DFT results

Q: What does r²SCAN give for a (100)-oriented AlB₅N₆ surface [C2] (11.9 Å slab) (remark: doubtful: the cell isn't fully relaxed)?
A: The EA is 4.40 eV.